Mg2SnS4 (space group Pnma, #62), substitutional Au impurity at the Mg site (site 1 of 2), sublattice concentration 1/8
functional: DFT-PBE
energy of substitution: 3.91 eV